Zr<sub>8</sub>Ta<sub>3</sub>SbO<sub>26</sub> (No. 5) / r2SCAN meta-GGA / density 7.32 g/cm³ / energy above competing phases 3 meV/atom / cohesive energy 7.19 eV/atom
Al<sub>2</sub>B<sub>5</sub> (No. 166) / r2SCAN meta-GGA / formation energy 0.31 eV/atom
MgFe2As2 (P2/c) / r2SCAN meta-GGA / volume 17.8 Å³/atom
LaMgZnNbN<sub>4</sub> (No. 1) / r2SCAN meta-GGA / calculated Kane energy of the transition across the least direct gap 0.07 eV
Sc<sub>5</sub>CN<sub>4</sub> (No. 87) / isotropic Eliashberg theory in r2SCAN / superconducting temperature by isotropic Eliashberg theory in r2SCAN, with any correction for spin-orbit coupling 0.0 K
Mg<sub>6</sub>ZnVO<sub>8</sub> (No. 123) / r2SCAN+U / shear modulus 121 GPa / Young's modulus 295 GPa
double perovskite bismuth nickel manganese oxide (No. 14) / r2SCAN+U / calculated least direct gap 1.21 eV
TiMoSi<sub>4</sub> (No. 123) / r2SCAN meta-GGA / volume 13.7 Å³/atom